Relaxed structures from a DFT study of the reaction O-Fe(C5H5)* + H2O → O-Fe(OH)* + CpH (co-reactant's ligand exchange; following O-H* + FeCp2 → O-Fe(C5H5)* + CpH; the grafted Fe is bonded to one O and one OH of the surface) on α-cristobalite SiO2(101) with 4.9 single silanols per nm²

They can include metastable forms and reference structures, such as a clean host or a free molecule. Learned potentials proposed many of the starting structures, and made any amorphous part.

A slab (C5FeH22O65Si32), relaxed in r2SCAN+rVV10 with the first 40 atoms held:
125
Lattice="12.8567 0 0 -2.0524 12.6918 0 0 0 25" pbc="T T F"
H 7.08 2.814 6
H 3.353 5.987 6
H -0.375 9.16 6
H 8.755 12.333 6
H 1.73 0.184 6.474
H 10.859 3.357 6.474
H 7.132 6.53 6.474
H 3.405 9.703 6.474
O 5.86 1.102 7.332
O 2.133 4.275 7.332
O 11.262 7.448 7.332
O 7.535 10.621 7.332
Si 6.589 2.542 7.355
Si 2.862 5.715 7.355
Si -0.866 8.888 7.355
Si 8.264 12.061 7.355
Si 2.254 0.295 7.843
O 9.267 0.518 7.774
Si 11.383 3.467 7.843
O 5.539 3.691 7.774
Si 7.656 6.64 7.843
O 1.812 6.864 7.774
Si 3.929 9.813 7.843
O 10.941 10.037 7.774
O 0 2.816 7.898
O 9.129 5.989 7.898
O 5.402 9.162 7.898
O 1.675 12.335 7.898
Si 5.232 0.017 8.345
O 2.383 1.84 8.29
Si 1.505 3.19 8.345
O 11.512 5.013 8.29
Si 10.634 6.363 8.345
O 7.785 8.186 8.29
Si 6.907 9.536 8.345
O 4.058 11.358 8.29
O 7.806 2.577 8.414
O 4.078 5.75 8.414
O 0.351 8.923 8.414
O 9.481 12.096 8.414
Si 9.109 1.722 8.845
O 10.407 2.68 8.863
Si 5.377 4.891 8.857
O 6.679 5.848 8.864
Si 1.648 8.066 8.853
O 2.957 9.014 8.864
Si 10.778 11.238 8.85
O -0.775 12.191 8.864
O 5.283 0.644 9.826
O 1.543 3.835 9.823
O 10.658 7.009 9.823
O 6.895 10.151 9.841
O 8.949 1.142 10.343
O 1.431 7.493 10.348
O 10.543 10.668 10.341
O 5.193 4.317 10.359
O 0.119 2.146 11.226
O 9.16 5.382 11.228
O 1.785 11.66 11.243
Si 4.605 0.382 11.264
Si 0.89 3.57 11.267
Si 9.982 6.775 11.262
Si 6.272 9.95 11.313
O 5.49 8.533 11.373
O 3.585 1.602 11.56
O -0.145 4.763 11.61
O 8.99 7.996 11.613
O 5.273 11.172 11.663
Si 9.453 1.401 11.858
Si 5.66 4.503 11.901
Si 1.91 7.705 11.88
Si 11.1 10.852 11.852
O -0.297 10.208 11.987
O 10.907 0.771 12.139
O 7.143 3.911 12.141
O 3.377 7.057 12.087
O 9.565 2.972 12.2
O -1.632 12.414 12.25
O 5.755 6.07 12.294
O 2.053 9.252 12.289
O 5.764 0.437 12.4
Si 12.466 1.109 12.368
O 2.045 3.578 12.4
Si 8.686 4.318 12.36
O 11.143 6.75 12.392
Si 4.903 7.434 12.412
O 7.466 9.999 12.405
Si 1.218 10.656 12.408
Si 3.357 2.685 12.74
Si -0.387 5.892 12.744
O 8.389 0.66 12.824
O 4.624 3.691 12.844
O 0.872 6.9 12.834
Si 8.775 9.119 12.761
O 10.065 10.089 12.845
Si 5.074 12.351 12.755
O -0.149 1.785 13.834
O 8.919 4.972 13.834
O 1.382 11.34 13.829
O 4.984 8.026 13.938
H 0.767 1.753 14.149
O 3.017 1.896 14.124
H 3.289 0.965 14.175
H 9.829 4.945 14.161
O -0.726 5.177 14.17
O 8.421 8.42 14.187
H -0.936 8.628 14.224
H -0.37 4.293 14.312
H 5.873 8.144 14.296
O 4.904 11.723 14.258
H 8.835 7.576 14.393
H 3.676 10.61 14.849
H 5.677 11.774 14.825
H 3.589 9.074 14.933
C -0.529 8.983 15.158
O 3.198 9.884 15.302
Fe 1.207 10.103 15.286
H -1.468 11.004 15.363
H 0.839 7.332 15.789
C -0.818 10.242 15.768
C 0.412 8.305 15.984
C -0.065 10.333 16.97
C 0.696 9.143 17.1
H -0.039 11.179 17.641
H 1.412 8.936 17.88

A slab (C5FeH22O65Si32, net moment 2 μB), relaxed in r2SCAN+rVV10 with the first 40 atoms held:
125
Lattice="12.8567 0 0 -2.0524 12.6918 0 0 0 25" pbc="T T F"
H 7.08 2.814 6
H 3.353 5.987 6
H -0.375 9.16 6
H 8.755 12.333 6
H 1.73 0.184 6.474
H 10.859 3.357 6.474
H 7.132 6.53 6.474
H 3.405 9.703 6.474
O 5.86 1.102 7.332
O 2.133 4.275 7.332
O 11.262 7.448 7.332
O 7.535 10.621 7.332
Si 6.589 2.542 7.355
Si 2.862 5.715 7.355
Si -0.866 8.888 7.355
Si 8.264 12.061 7.355
Si 2.254 0.295 7.843
O 9.267 0.518 7.774
Si 11.383 3.467 7.843
O 5.539 3.691 7.774
Si 7.656 6.64 7.843
O 1.812 6.864 7.774
Si 3.929 9.813 7.843
O 10.941 10.037 7.774
O 0 2.816 7.898
O 9.129 5.989 7.898
O 5.402 9.162 7.898
O 1.675 12.335 7.898
Si 5.232 0.017 8.345
O 2.383 1.84 8.29
Si 1.505 3.19 8.345
O 11.512 5.013 8.29
Si 10.634 6.363 8.345
O 7.785 8.186 8.29
Si 6.907 9.536 8.345
O 4.058 11.358 8.29
O 7.806 2.577 8.414
O 4.078 5.75 8.414
O 0.351 8.923 8.414
O 9.481 12.096 8.414
Si 9.109 1.722 8.844
Si 10.778 11.238 8.849
O 10.407 2.68 8.863
Si 5.377 4.89 8.857
O 6.678 5.848 8.864
Si 1.648 8.066 8.853
O 2.957 9.014 8.865
O -0.775 12.191 8.864
O 5.288 0.645 9.826
O 1.543 3.835 9.823
O 10.658 7.008 9.823
O 6.893 10.153 9.841
O 8.95 1.137 10.341
O 1.429 7.493 10.347
O 10.541 10.667 10.339
O 5.194 4.317 10.359
O 0.12 2.145 11.227
O 9.164 5.38 11.231
O 1.79 11.653 11.229
Si 4.608 0.377 11.263
Si 0.892 3.568 11.269
Si 9.986 6.773 11.265
Si 6.276 9.944 11.315
O 5.499 8.523 11.368
O 3.586 1.593 11.561
O -0.141 4.762 11.614
O 8.994 7.994 11.618
O 5.272 11.159 11.677
Si -1.754 10.85 11.847
Si 9.456 1.396 11.855
Si 5.663 4.497 11.901
Si 1.913 7.702 11.878
O -0.294 10.203 11.976
O 10.91 0.764 12.136
O 7.147 3.906 12.138
O 3.38 7.052 12.075
O 9.569 2.967 12.194
O -1.626 12.412 12.244
O 5.756 6.062 12.3
O 2.061 9.25 12.285
O 5.765 0.425 12.402
Si 12.469 1.105 12.367
O 2.049 3.573 12.4
Si 8.689 4.312 12.36
O 11.147 6.75 12.394
Si 4.905 7.427 12.406
O 7.471 9.995 12.405
Si 1.22 10.649 12.393
Si 3.359 2.677 12.741
Si -0.383 5.892 12.748
O 8.392 0.656 12.82
O 4.628 3.681 12.843
O 0.877 6.899 12.835
Si 8.781 9.119 12.765
O 10.072 10.089 12.845
Si 5.077 12.346 12.76
O -0.147 1.776 13.834
O 8.922 4.957 13.837
O 1.379 11.358 13.807
O 4.975 8.028 13.93
H 0.768 1.746 14.15
O 3.018 1.889 14.124
H 3.287 0.957 14.174
H 9.832 4.935 14.162
O -0.724 5.179 14.174
O 8.426 8.43 14.195
H -0.358 4.3 14.324
H 5.86 8.141 14.299
H -0.938 8.693 14.265
O 4.922 11.732 14.273
H 8.879 7.616 14.434
H 5.692 11.832 14.839
H 3.612 9.096 14.866
H 3.736 10.633 14.915
C -0.49 9.046 15.181
Fe 1.278 10.13 15.244
O 3.24 9.88 15.305
H -1.354 11.11 15.386
H 0.818 7.361 15.831
C -0.727 10.33 15.795
C 0.428 8.352 16.003
C -0.017 10.392 17.019
C 0.736 9.205 17.114
H 0.014 11.226 17.702
H 1.461 8.984 17.884

A slab (C5FeH22O65Si32), relaxed in r2SCAN+rVV10 with the first 40 atoms held:
125
Lattice="12.8567 0 0 -2.0524 12.6918 0 0 0 25" pbc="T T F"
H 7.08 2.814 6
H 3.353 5.987 6
H -0.375 9.16 6
H 8.755 12.333 6
H 1.73 0.184 6.474
H 10.859 3.357 6.474
H 7.132 6.53 6.474
H 3.405 9.703 6.474
O 5.86 1.102 7.332
O 2.133 4.275 7.332
O 11.262 7.448 7.332
O 7.535 10.621 7.332
Si 6.589 2.542 7.355
Si 2.862 5.715 7.355
Si -0.866 8.888 7.355
Si 8.264 12.061 7.355
Si 2.254 0.295 7.843
O 9.267 0.518 7.774
Si 11.383 3.467 7.843
O 5.539 3.691 7.774
Si 7.656 6.64 7.843
O 1.812 6.864 7.774
Si 3.929 9.813 7.843
O 10.941 10.037 7.774
O 0 2.816 7.898
O 9.129 5.989 7.898
O 5.402 9.162 7.898
O 1.675 12.335 7.898
Si 5.232 0.017 8.345
O 2.383 1.84 8.29
Si 1.505 3.19 8.345
O 11.512 5.013 8.29
Si 10.634 6.363 8.345
O 7.785 8.186 8.29
Si 6.907 9.536 8.345
O 4.058 11.358 8.29
O 7.806 2.577 8.414
O 4.078 5.75 8.414
O 0.351 8.923 8.414
O 9.481 12.096 8.414
Si 9.105 1.72 8.848
O 10.408 2.675 8.864
Si 5.377 4.891 8.858
O 6.681 5.845 8.865
Si 1.65 8.07 8.86
O 2.959 9.015 8.862
Si 10.774 11.237 8.85
O -0.776 12.188 8.865
O 5.318 0.648 9.819
O 1.532 3.799 9.843
O 10.662 6.999 9.825
O 6.916 10.167 9.83
O 8.909 1.149 10.346
O 10.511 10.666 10.336
O 5.179 4.334 10.366
O 1.454 7.554 10.382
O 1.762 11.637 11.136
Si 4.599 0.353 11.226
O 9.196 5.322 11.219
O 0.047 2.147 11.254
Si 0.877 3.538 11.292
Si 9.986 6.737 11.259
O 5.512 8.463 11.26
Si 6.27 9.896 11.278
O 3.575 1.576 11.49
O -0.098 4.775 11.648
O 8.964 7.937 11.602
O 5.231 11.079 11.644
Si 9.379 1.357 11.879
Si 5.631 4.502 11.914
Si 1.899 7.781 11.927
Si 11.041 10.84 11.855
O -0.345 10.214 11.978
O 10.839 0.727 12.127
O 7.122 3.932 12.147
O 3.369 7.163 12.173
O 9.498 2.919 12.271
O -1.695 12.402 12.263
O 5.732 0.374 12.389
Si 12.387 1.09 12.377
O 2.028 3.476 12.435
Si 8.672 4.301 12.371
O 5.692 6.056 12.353
O 11.141 6.74 12.39
Si 4.926 7.474 12.412
O 1.998 9.327 12.377
O 7.439 9.935 12.394
Si 1.153 10.724 12.355
Si 3.37 2.609 12.718
Si 5.024 12.244 12.747
O 8.314 0.582 12.816
O 4.608 3.646 12.839
Si -0.377 5.914 12.765
Si 8.748 9.058 12.753
O 10.027 10.044 12.84
O 0.858 6.952 12.857
O 1.245 11.616 13.676
H 3.11 0.731 13.85
O 8.904 5.007 13.825
O -0.263 1.755 13.852
O 5.143 8.2 13.861
O 3.173 1.697 14.062
H 0.609 1.637 14.245
H 9.807 4.959 14.169
O -0.729 5.215 14.194
H 6.05 8.199 14.196
O 8.402 8.329 14.168
O 4.84 11.577 14.231
H 8.713 7.424 14.285
H 4.775 10.613 14.26
H -0.326 4.362 14.384
H -0.122 8.793 14.717
H 2.498 8.316 15.116
H 4.459 0.696 15.277
H 3.565 12.352 15.272
Fe 1.548 10.98 15.441
C 0.475 9.174 15.533
C 1.86 8.927 15.739
O 2.738 12.599 15.738
C 0.024 10.055 16.553
H -0.977 10.449 16.65
C 2.272 9.667 16.881
H 3.271 9.705 17.288
C 1.133 10.367 17.385
H 1.125 11.037 18.232

A slab (C5FeH22O65Si32), relaxed in r2SCAN+rVV10 with the first 40 atoms held:
125
Lattice="12.8567 0 0 -2.0524 12.6918 0 0 0 25" pbc="T T F"
H 7.08 2.814 6
H 3.353 5.987 6
H -0.375 9.16 6
H 8.755 12.333 6
H 1.73 0.184 6.474
H 10.859 3.357 6.474
H 7.132 6.53 6.474
H 3.405 9.703 6.474
O 5.86 1.102 7.332
O 2.133 4.275 7.332
O 11.262 7.448 7.332
O 7.535 10.621 7.332
Si 6.589 2.542 7.355
Si 2.862 5.715 7.355
Si -0.866 8.888 7.355
Si 8.264 12.061 7.355
Si 2.254 0.295 7.843
O 9.267 0.518 7.774
Si 11.383 3.467 7.843
O 5.539 3.691 7.774
Si 7.656 6.64 7.843
O 1.812 6.864 7.774
Si 3.929 9.813 7.843
O 10.941 10.037 7.774
O 0 2.816 7.898
O 9.129 5.989 7.898
O 5.402 9.162 7.898
O 1.675 12.335 7.898
Si 5.232 0.017 8.345
O 2.383 1.84 8.29
Si 1.505 3.19 8.345
O 11.512 5.013 8.29
Si 10.634 6.363 8.345
O 7.785 8.186 8.29
Si 6.907 9.536 8.345
O 4.058 11.358 8.29
O 7.806 2.577 8.414
O 4.078 5.75 8.414
O 0.351 8.923 8.414
O 9.481 12.096 8.414
Si 9.105 1.72 8.848
O 10.407 2.675 8.864
Si 5.377 4.891 8.858
O 6.681 5.845 8.864
Si 1.65 8.07 8.861
O 2.96 9.015 8.862
Si 10.774 11.237 8.85
O -0.776 12.188 8.865
O 5.318 0.646 9.819
O 1.532 3.799 9.843
O 10.661 6.999 9.825
O 6.917 10.167 9.83
O 8.909 1.148 10.345
O 10.51 10.666 10.336
O 5.179 4.334 10.366
O 1.454 7.558 10.384
O 1.765 11.634 11.138
Si 4.599 0.352 11.227
O 9.195 5.322 11.22
O 0.048 2.145 11.252
Si 0.877 3.537 11.291
Si 9.985 6.736 11.26
O 5.513 8.463 11.26
Si 6.271 9.896 11.277
O 3.574 1.574 11.491
O -0.1 4.773 11.646
O 8.965 7.937 11.603
O 5.231 11.079 11.642
Si 9.379 1.356 11.879
Si 5.63 4.501 11.914
Si 1.899 7.781 11.93
Si 11.04 10.84 11.855
O -0.345 10.212 11.976
O 10.84 0.726 12.127
O 7.121 3.932 12.149
O 3.37 7.164 12.173
O 9.498 2.918 12.27
O -1.695 12.401 12.263
O 5.732 0.374 12.389
Si 12.387 1.089 12.376
O 2.027 3.476 12.434
Si 8.671 4.3 12.372
O 5.692 6.055 12.352
O 11.141 6.739 12.39
Si 4.927 7.474 12.411
O 1.995 9.326 12.387
O 7.439 9.936 12.394
Si 1.151 10.724 12.357
Si 3.369 2.609 12.717
Si 5.024 12.243 12.746
O 8.315 0.581 12.816
O 4.608 3.645 12.838
Si -0.377 5.91 12.764
Si 8.748 9.058 12.754
O 10.027 10.044 12.841
O 0.859 6.947 12.856
O 1.237 11.621 13.675
H 3.108 0.731 13.85
O 8.905 5.005 13.826
O -0.263 1.756 13.851
O 5.147 8.2 13.861
O 3.171 1.698 14.062
H 0.609 1.638 14.244
H 9.809 4.958 14.168
O -0.73 5.21 14.192
H 6.055 8.198 14.194
O 8.399 8.331 14.169
O 4.838 11.575 14.23
H 8.715 7.428 14.29
H 4.781 10.611 14.259
H -0.331 4.354 14.379
H 0.01 8.721 14.663
H 2.61 8.355 15.247
H 4.465 0.699 15.273
H 3.561 12.344 15.263
Fe 1.526 10.996 15.446
C 0.534 9.145 15.507
O 2.739 12.599 15.734
C 1.909 8.95 15.814
C -0.016 10.036 16.47
H -1.036 10.39 16.491
C 2.214 9.733 16.959
H 3.185 9.826 17.424
C 1.023 10.406 17.37
H 0.934 11.088 18.201

A slab (C5FeH22O65Si32, net moment 4 μB), relaxed in r2SCAN+rVV10 with the first 40 atoms held:
125
Lattice="12.8567 0 0 -2.0524 12.6918 0 0 0 25" pbc="T T F"
H 7.08 2.814 6
H 3.353 5.987 6
H -0.375 9.16 6
H 8.755 12.333 6
H 1.73 0.184 6.474
H 10.859 3.357 6.474
H 7.132 6.53 6.474
H 3.405 9.703 6.474
O 5.86 1.102 7.332
O 2.133 4.275 7.332
O 11.262 7.448 7.332
O 7.535 10.621 7.332
Si 6.589 2.542 7.355
Si 2.862 5.715 7.355
Si -0.866 8.888 7.355
Si 8.264 12.061 7.355
Si 2.254 0.294 7.843
O 9.266 0.518 7.774
Si 11.383 3.467 7.843
O 5.539 3.691 7.774
Si 7.656 6.64 7.843
O 1.812 6.864 7.774
Si 3.929 9.813 7.843
O 10.942 10.037 7.774
O 0 2.816 7.898
O 9.129 5.989 7.898
O 5.402 9.162 7.898
O 1.675 12.335 7.898
Si 5.232 0.017 8.345
O 2.383 1.84 8.29
Si 1.505 3.19 8.345
O 11.512 5.013 8.29
Si 10.634 6.363 8.345
O 7.785 8.186 8.29
Si 6.907 9.536 8.345
O 4.058 11.358 8.29
O 7.806 2.577 8.414
O 4.078 5.75 8.414
O 0.351 8.923 8.414
O 9.48 12.096 8.414
Si 1.644 8.064 8.847
Si 9.108 1.72 8.852
O 10.407 2.678 8.863
Si 5.377 4.891 8.851
O 6.677 5.852 8.866
O 2.958 9.009 8.867
Si 10.783 11.238 8.853
O -0.775 12.198 8.862
O 5.258 0.675 9.818
O 1.552 3.848 9.813
O 10.653 7.017 9.821
O 6.892 10.126 9.85
O 5.199 4.302 10.347
O 1.388 7.475 10.326
O 8.947 1.149 10.357
O 10.611 10.664 10.351
O 0.137 2.146 11.205
O 9.215 5.36 11.238
O 1.882 11.626 11.238
Si 4.625 0.389 11.274
Si 0.898 3.573 11.254
Si 10.019 6.765 11.278
Si 6.331 9.957 11.349
O 5.542 8.55 11.501
O 3.572 1.559 11.647
O -0.142 4.755 11.602
O 9.014 7.965 11.672
O 5.328 11.173 11.694
Si 1.935 7.65 11.836
Si 9.47 1.381 11.875
Si 5.693 4.481 11.877
O 3.404 6.968 11.924
Si -1.676 10.867 11.86
O -0.211 10.24 12.038
O 10.935 0.753 12.114
O 7.177 3.891 12.104
O 9.589 2.95 12.233
O -1.581 12.434 12.238
O 5.786 6.045 12.284
O 2.122 9.189 12.251
O 5.819 0.491 12.37
Si 12.489 1.111 12.352
O 2.063 3.597 12.375
Si 8.714 4.3 12.361
O 11.196 6.758 12.387
Si 4.89 7.379 12.388
O 7.565 10.034 12.388
Si 1.333 10.609 12.404
Si -0.354 5.878 12.749
Si 3.363 2.715 12.763
O 4.661 3.682 12.833
O 0.934 6.855 12.834
Si 8.859 9.14 12.775
O 10.152 10.096 12.843
Si 5.087 12.353 12.774
O 8.425 0.631 12.857
O -0.14 1.807 13.811
O 8.902 4.972 13.835
O 1.576 11.262 13.822
O 4.871 7.909 13.944
H 0.766 1.757 14.151
O 2.979 2.087 14.212
H 9.803 4.956 14.185
O -0.701 5.155 14.167
O 4.742 11.738 14.248
H -0.373 4.257 14.291
O 8.566 8.527 14.256
H 8.658 7.577 14.38
H 3.526 1.378 14.583
H 4.368 7.372 14.561
H 5.388 11.083 14.688
H 5.731 9.143 14.867
Fe 2.798 11.779 15.123
H 7.088 9.762 15.18
O 6.142 9.904 15.322
H 4.77 1.757 16.529
H 2.475 0.347 16.657
C 4.68 0.697 16.718
C 1.416 12.655 16.84
H 6.8 0.059 17.024
C 3.698 12.499 17.018
C 1.736 11.324 17.176
H 1.031 10.513 17.282
C 3.147 11.215 17.279
H 3.703 10.331 17.549

A slab (C5FeH20O64Si32, net moment 4 μB), relaxed in r2SCAN+rVV10 with the first 40 atoms held:
122
Lattice="12.8567 0 0 -2.0524 12.6918 0 0 0 25" pbc="T T F"
H 7.08 2.814 6
H 3.353 5.987 6
H -0.375 9.16 6
H 8.755 12.333 6
H 1.73 0.184 6.474
H 10.859 3.357 6.474
H 7.132 6.53 6.474
H 3.405 9.703 6.474
O 5.86 1.102 7.332
O 2.133 4.275 7.332
O 11.262 7.448 7.332
O 7.535 10.621 7.332
Si 6.589 2.542 7.355
Si 2.862 5.715 7.355
Si -0.866 8.888 7.355
Si 8.264 12.061 7.355
Si 2.254 0.294 7.843
O 9.266 0.518 7.774
Si 11.383 3.467 7.843
O 5.539 3.691 7.774
Si 7.656 6.64 7.843
O 1.812 6.864 7.774
Si 3.929 9.813 7.843
O 10.942 10.037 7.774
O 0 2.816 7.898
O 9.129 5.989 7.898
O 5.402 9.162 7.898
O 1.675 12.335 7.898
Si 5.232 0.017 8.345
O 2.383 1.84 8.29
Si 1.505 3.19 8.345
O 11.512 5.013 8.29
Si 10.634 6.363 8.345
O 7.785 8.186 8.29
Si 6.907 9.536 8.345
O 4.058 11.358 8.29
O 7.806 2.577 8.414
O 4.078 5.75 8.414
O 0.351 8.923 8.414
O 9.48 12.096 8.414
Si 9.106 1.719 8.853
O 10.407 2.675 8.865
Si 5.378 4.894 8.855
O 6.681 5.848 8.863
Si 1.65 8.065 8.854
O 2.954 9.019 8.862
Si 10.779 11.237 8.855
O -0.777 12.195 8.863
O 5.232 0.654 9.831
O 1.517 3.837 9.82
O 10.648 7.004 9.824
O 6.945 10.183 9.819
O 1.457 7.481 10.347
O 10.579 10.658 10.348
O 8.922 1.146 10.356
O 5.194 4.342 10.364
O 0.057 2.182 11.245
O 9.186 5.352 11.248
O 5.457 8.521 11.208
Si 6.254 9.93 11.244
Si 4.548 0.422 11.275
Si 0.835 3.603 11.257
Si 9.971 6.771 11.263
O 1.705 11.71 11.26
O 3.57 1.657 11.63
O -0.185 4.812 11.582
O 8.952 7.98 11.591
O 5.23 11.143 11.553
Si 9.39 1.362 11.893
Si 5.653 4.563 11.904
Si 1.916 7.721 11.885
Si 11.065 10.866 11.883
O 3.391 7.11 12.142
O -0.333 10.242 12.124
O 10.859 0.765 12.166
O 7.12 3.952 12.172
O 2.038 9.282 12.24
O -1.68 12.437 12.242
O 9.481 2.926 12.273
O 5.768 6.129 12.288
O 5.737 0.44 12.392
Si 12.416 1.129 12.382
O 1.995 3.641 12.382
Si 8.672 4.317 12.392
O 11.126 6.795 12.396
Si 4.931 7.506 12.366
O 7.393 9.958 12.39
Si 1.208 10.667 12.428
Si -0.405 5.931 12.737
Si 8.725 9.102 12.741
Si 5.01 12.264 12.688
O 8.331 0.557 12.829
Si 3.318 2.792 12.76
O 4.594 3.784 12.847
O 0.867 6.923 12.829
O 9.99 10.1 12.829
O -0.19 1.801 13.846
O 5.163 8.251 13.806
O 1.47 11.313 13.849
O 8.921 4.997 13.853
H 4.903 10.541 14.149
O 4.677 11.484 14.11
H 0.725 1.768 14.162
O 2.932 2.133 14.194
H 9.834 4.969 14.171
O -0.758 5.2 14.151
H 6.064 8.189 14.154
O 8.366 8.378 14.156
H -0.349 4.346 14.327
H 8.755 7.514 14.327
H 3.5 1.445 14.573
Fe 2.696 11.881 15.104
H 4.717 1.911 16.368
C 4.713 0.858 16.607
H 6.89 0.346 16.651
C 5.866 0.039 16.798
C 3.573 0.072 16.933
H 2.544 0.394 16.865
C 3.377 11.442 17.207
C 1.961 11.472 17.292
H 4.009 10.598 17.438
H 1.327 10.634 17.539

A slab (C5FeH20O64Si32, net moment 4 μB), relaxed in r2SCAN+rVV10 with the first 40 atoms held:
122
Lattice="12.8567 0 0 -2.0524 12.6918 0 0 0 25" pbc="T T F"
H 7.08 2.814 6
H 3.353 5.987 6
H -0.375 9.16 6
H 8.755 12.333 6
H 1.73 0.184 6.474
H 10.859 3.357 6.474
H 7.132 6.53 6.474
H 3.405 9.703 6.474
O 5.86 1.102 7.332
O 2.133 4.275 7.332
O 11.262 7.448 7.332
O 7.535 10.621 7.332
Si 6.589 2.542 7.355
Si 2.862 5.715 7.355
Si -0.866 8.888 7.355
Si 8.264 12.061 7.355
Si 2.254 0.294 7.843
O 9.266 0.518 7.774
Si 11.383 3.467 7.843
O 5.539 3.691 7.774
Si 7.656 6.64 7.843
O 1.812 6.864 7.774
Si 3.929 9.813 7.843
O 10.942 10.037 7.774
O 0 2.816 7.898
O 9.129 5.989 7.898
O 5.402 9.162 7.898
O 1.675 12.335 7.898
Si 5.232 0.017 8.345
O 2.383 1.84 8.29
Si 1.505 3.19 8.345
O 11.512 5.013 8.29
Si 10.634 6.363 8.345
O 7.785 8.186 8.29
Si 6.907 9.536 8.345
O 4.058 11.358 8.29
O 7.806 2.577 8.414
O 4.078 5.75 8.414
O 0.351 8.923 8.414
O 9.48 12.096 8.414
Si 1.644 8.064 8.85
Si 9.107 1.72 8.854
O 10.408 2.675 8.865
Si 5.377 4.895 8.856
O 6.681 5.848 8.865
O 2.955 9.012 8.865
Si 10.781 11.237 8.853
O -0.776 12.196 8.862
O 5.243 0.651 9.832
O 1.535 3.84 9.817
O 10.652 7.006 9.822
O 6.953 10.147 9.837
O 1.399 7.473 10.331
O 10.593 10.664 10.347
O 8.925 1.156 10.361
O 5.187 4.354 10.37
O 0.091 2.153 11.213
O 9.206 5.338 11.236
Si 4.581 0.382 11.28
Si 0.859 3.578 11.251
Si 9.99 6.759 11.266
O 5.476 8.508 11.274
Si 6.305 9.9 11.286
O 1.776 11.651 11.253
O -0.176 4.768 11.589
O 8.971 7.959 11.616
O 5.289 11.123 11.592
O 3.575 1.591 11.651
Si 9.413 1.367 11.893
Si 5.651 4.541 11.911
Si 1.902 7.667 11.855
Si 11.098 10.864 11.877
O 3.374 7.01 12.004
O 10.884 0.765 12.143
O 7.129 3.944 12.144
O -0.297 10.232 12.095
O 2.057 9.216 12.25
O -1.643 12.434 12.248
O 9.498 2.928 12.288
O 5.774 0.419 12.391
Si 12.442 1.12 12.364
O 2.02 3.603 12.376
Si 8.677 4.315 12.382
O 5.739 6.096 12.36
O 11.154 6.764 12.388
Si 4.879 7.464 12.353
O 7.442 9.91 12.43
Si 1.248 10.619 12.417
Si -0.395 5.886 12.743
Si 5.053 12.26 12.704
O 8.366 0.562 12.841
Si 3.331 2.743 12.765
O 4.614 3.726 12.848
O 0.886 6.868 12.833
Si 8.794 9.076 12.786
O 10.029 10.113 12.826
O -0.175 1.821 13.819
O 8.883 5.016 13.84
O 4.992 8.257 13.782
O 1.509 11.267 13.839
H 0.734 1.778 14.149
O 4.721 11.499 14.139
O 2.944 2.1 14.207
H 9.792 5.033 14.173
O -0.744 5.149 14.154
H 8.56 7.411 14.249
O 8.648 8.369 14.232
H 5.022 10.58 14.206
H -0.419 4.249 14.272
H 3.489 1.385 14.568
H 4.826 7.758 14.584
Fe 2.736 11.797 15.107
H 4.899 1.844 16.356
C 4.786 0.8 16.611
H 2.571 0.537 16.726
H 6.899 0.099 16.798
C 3.56 0.123 16.856
C 3.791 12.577 16.876
C 3.215 11.329 17.244
C 1.804 11.489 17.236
H 1.081 10.713 17.436
H 3.752 10.439 17.533
